DFT results

Formula, Symmetry, System, Method, Calculated band gap Eg [eV]
Ta7Co, Im-3m, lattice parameters set to V7Co values, HISS, 0.00